Calculated properties

We ran MACE-MPA-0 (machine-learned potential) on LiNbO3-type magnesium metasilicate (-0.8% axial strain in the [1-100] direction) and found that its lowest optical phonon at the zone centre (negative if imaginary) is 263.0 cm⁻¹.
We ran MACE-MPA-0 (machine-learned potential) on Ag10Cu2Sn3Sb (space group Pm) and found that its shear modulus (Hill average) is 15.92 GPa, its Young's modulus (Hill average) is 44.36 GPa, its Poisson's ratio (Hill average) is 0.393, its longitudinal speed of sound in a polycrystal is 3.111 km/s, its transverse speed of sound in a polycrystal is 1.308 km/s and its elastic Debye temperature is 165.7 K.
We ran DFT-PBEsol on Al3B2As5 (space group No. 160) and found that its computed band gap is 0.42 eV.
When β-zinc pyrovanadate ((010) plane strained biaxially by +2%) is calculated with DFT-PBEsol (remark: doubtful), the hole mass (harmonic mean over directions) is 2.504 m_e.